With hybrid DFT (HSE06), we obtain for the (110) facet of monoclinic CdPb2O2Cl2 in C2/m (top layer Cl, then PbO, from the bulk band edges) a conduction band minimum below the vacuum level of 3.6 eV.
Calculations on the (20-1) facet of monoclinic VMg2N3 in C2/c (top layer VMg2N3, then VMg2N3, from the bulk band edges) with hybrid DFT (HSE06) yield a conduction band minimum below the vacuum level of 3.4 eV.
With hybrid DFT (HSE06), we obtain for the (112) facet of orthorhombic CrMnO4 in Cmcm (top layer O, then O, from the bulk band edges) a conduction band minimum below the vacuum level of 5.6 eV.
Calculations on the (100) facet of tetragonal MoCaO4 in I41/amd (top layer O, then CaMoO2, from the bulk band edges) with DFT (r2SCAN) yield a conduction band minimum below the vacuum level of 4.0 eV.
With hybrid DFT (HSE06), we obtain for the (10-14) facet of rhombohedral ordered CaSe0.5S0.5 in R-3m (top layer Ca2SeS, then Ca2SeS, from the bulk band edges) a conduction band minimum below the vacuum level of 2.1 eV.
With DFT (r2SCAN), we obtain for the (21-1) surface of Gd11Y5O24 in C2 (ending in 3 O over 3 O, 3 O, 3 O and 6 Gd, from the bulk band edges) a conduction band minimum below the vacuum level of 1.8 eV.
With r2SCAN+U, we obtain for the (011) surface of Sc3WO7 in C2221 (ending in 3 O over 2 O, from the bulk band edges) a conduction band minimum below the vacuum level of 3.7 eV.
Calculations on the (01-1) facet of triclinic C18H10Cl8CuF4N2S2 in P-1 (top layer H, then Cl, from the bulk band edges) with hybrid DFT (HSE06) yield a conduction band minimum below the vacuum level of 3.5 eV.
Calculations on the (10-10) facet of hexagonal La2O3 in P-3m1 (top layer half a plane of O, then LaO, from the bulk band edges) with DFT (r2SCAN) yield a conduction band minimum below the vacuum level of 0.6 eV. Experiment gives La2O3 (P-3m1) an electron affinity of 1.9 eV.
With r2SCAN+rVV10, we obtain for the (100) facet of cubic ordered Hg0.125Cd0.875Te in F-43m (top layer half a plane of Cd, then 4 Te, from the bulk band edges) a conduction band minimum below the vacuum level of 4.4 eV.
Calculations on the (010) facet of orthorhombic WSnO4 in Pnna (top layer half a plane of Sn, then O, from the bulk band edges) with DFT (r2SCAN) yield a conduction band minimum below the vacuum level of 3.7 eV.
Calculations on the (110) facet of monoclinic ordered AgAlTe0.5Se1.5 in C2 (top layer Ag, then Se, from the bulk band edges) with r2SCAN+rVV10 yield a conduction band minimum below the vacuum level of 3.9 eV.